[r2SCAN] Lu-substituted ZnO (P63mc, Zn-site dopant fraction 1.39%, dopant density 5.9×10²⁰ cm⁻³), regularly spaced neutral dopants, constrained to the pristine r2SCAN cell, no SO coupling (remark: the same calculation in HSE06 missed its lab check): band-filling shift of the absorption edge for as many electrons in the rigid bands of the dopant-free host = 0.956 eV, optical effective mass of the undoped host in the rigid-band approximation at the same electron concentration = 0.395 m₀, rigid-band unscreened plasma energy of the pristine host at equal electron density = 1.43 eV
[r2SCAN] GaAlAs2 (P-4m2) containing 1.4×10²¹ Mg atoms/cm³ in place of 12.5% of the Ga atoms, ordered alloy, neutral dopants in a periodic supercell, undoped r2SCAN lattice parameters, without SOC (remark: the same calculation in HSE06 missed its lab check): optical band gap widening = 0.522 eV, optical effective mass of holes m*_opt = 0.561 m₀, bare plasma frequency ω_p = 1.83 eV
[LAK on r2SCAN+rVV10 geometries] γ-InSe:P (R3m) with 2% of Se replaced by P (3.4 × 10^20 cm^-3), bulk layered crystal, periodic neutral dopants, site beside 3 In (lower half of its layer, along z), undoped r2SCAN+rVV10 lattice, site symmetry 3m, no SOC (remark: the same calculation in HSE06 missed its lab check; another form is close in energy, and other methods may prefer it): optical band gap widening = 0.369 eV, optical effective mass of holes m*_opt = 0.519 m₀, bare plasma frequency ω_p = 0.950 eV
[HSE06 on r2SCAN geometries] GaAlAs2 (space group P-4m2) in which Se replaces 3.12% of the As atoms (6.8×10²⁰ cm⁻³), ordered alloy, neutral dopants in a periodic supercell, undoped r2SCAN lattice parameters, without SOC (remark: this method missed its lab check): band-filling shift of the absorption edge for as many electrons in the rigid bands of the dopant-free host = 0.358 eV, optical effective mass of the undoped host in the rigid-band approximation at the same electron concentration = 0.325 m₀, rigid-band unscreened plasma energy of the pristine host at equal electron density = 1.70 eV
[r2SCAN] Cd-site-doped CdTe (F-43m) with 4.5×10²⁰ Cu atoms per cm³ (3.12% of that sublattice), periodically repeated neutral impurity, at the pure host's r2SCAN+rVV10 lattice constants, SOC not included (remark: the same calculation in HSE06 missed its lab check): optical band gap widening = 0.118 eV
[LAK on r2SCAN geometries] Ga-doped Zn2SnO4 (P4122) with 3.12% of the Zn sites substituted (7.7×10²⁰ cm⁻³), ordered array of neutral impurities, 6 nearest-neighbor O, pure host's r2SCAN lattice, local symmetry 2, spin-orbit coupling neglected (remark: the same calculation in HSE06 missed its lab check; another form is close in energy, and other methods may prefer it): band-filling shift of the absorption edge for as many electrons in the rigid bands of the dopant-free host = 0.942 eV, optical effective mass of the undoped host in the rigid-band approximation at the same electron concentration = 0.400 m₀, rigid-band unscreened plasma energy of the pristine host at equal electron density = 1.63 eV
[LAK on r2SCAN geometries] Ga-site-doped GaSb (F-43m) with 5.5×10²⁰ Cd atoms per cm³ (3.12% of that sublattice), periodically repeated neutral impurity, at the pure host's r2SCAN+rVV10 lattice constants, SOC not included (remark: the same calculation in HSE06 missed its lab check): Moss–Burstein shift from rigid-band doping of the pure host to the same hole concentration = 0.471 eV, optical effective mass m*_opt (undoped host, rigid bands, same hole concentration) = 0.325 m₀, bare plasma frequency ω_p of the pristine host under rigid-band p-type doping to the same carrier density = 1.53 eV
[TASK on r2SCAN geometries] In2O3 (Ia-3) with Ce on 6.25% of the In sites (1.9×10²¹ cm⁻³), periodic array of neutral dopants, site beside 6 O, at the undoped r2SCAN lattice, site symmetry 2, no spin-orbit coupling (remark: the same calculation in HSE06 missed its lab check; another form is close in energy, and other methods may prefer it; dopant states pin the Fermi level, so the carrier count is an estimate): band-filling shift of the absorption edge for as many electrons in the rigid bands of the dopant-free host = 0.884 eV, optical effective mass of the undoped host in the rigid-band approximation at the same electron concentration = 0.361 m₀, rigid-band unscreened plasma energy of the pristine host at equal electron density = 1.53 eV
[LAK on r2SCAN geometries] I-doped wurtzite CdS (P6₃mc) with I on 1.39% of the S sites (2.8×10²⁰ cm⁻³), periodically repeated neutral impurity, at the pure host's r2SCAN+rVV10 lattice constants, SOC not included (remark: the same calculation in HSE06 missed its lab check): band-filling shift of the absorption edge for as many electrons in the rigid bands of the dopant-free host = 0.715 eV, optical effective mass of the undoped host in the rigid-band approximation at the same electron concentration = 0.317 m₀, rigid-band unscreened plasma energy of the pristine host at equal electron density = 1.10 eV
[r2SCAN] Hf-doped Zn2SnO4 (P4122) with 3.12% of the Zn sites substituted (7.7×10²⁰ cm⁻³), r2SCAN cell dimensions of the dopant-free crystal, periodic neutral dopants on 6-coordinate sites with O ligands, spin-orbit effects excluded (remark: the same calculation in HSE06 missed its lab check): band-filling shift of the absorption edge for as many electrons in the rigid bands of the dopant-free host = 1.375 eV, optical effective mass of the undoped host in the rigid-band approximation at the same electron concentration = 0.471 m₀, rigid-band unscreened plasma energy of the pristine host at equal electron density = 2.13 eV
[r2SCAN] In_Cd-doped wurtzite CdS (P63mc, 6.25% of Cd sites, 1.2×10²¹ cm⁻³), periodically repeated neutral impurity, at the pure host's r2SCAN+rVV10 lattice constants, SOC not included (remark: the same calculation in HSE06 missed its lab check): band-filling shift of the absorption edge for as many electrons in the rigid bands of the dopant-free host = 1.576 eV, optical effective mass of the undoped host in the rigid-band approximation at the same electron concentration = 0.508 m₀, rigid-band unscreened plasma energy of the pristine host at equal electron density = 1.84 eV
[TASK on r2SCAN+rVV10 geometries] γ-InSe:Cl (R3m) with 3.12% of Se replaced by Cl (5.3 × 10^20 cm^-3), layered bulk, periodic neutral impurities, site with 3 In neighbors in the layer's upper half (z), cell held at the host r2SCAN+rVV10 lattice, SOC neglected (remark: the same calculation in HSE06 missed its lab check): band-filling shift of the absorption edge for as many electrons in the rigid bands of the dopant-free host = 0.831 eV, optical effective mass of the undoped host in the rigid-band approximation at the same electron concentration = 0.398 m₀, rigid-band unscreened plasma energy of the pristine host at equal electron density = 1.36 eV